[r2SCAN on HSE06 geometries] monoclinic zirconium(IV) oxide, pair made of an interstitial F atom and substitutional Nb on the Zr site (Fᵢ–Nb_Zr), spin-1 center in the -2 charge state, symmetry close to C1: total net spin on fluorine atoms = 0.01 electrons, total net spin on niobium atoms = 1.39 electrons, total net spin on oxygen atoms = 0.42 electrons, total net spin on zirconium atoms = 0.19 electrons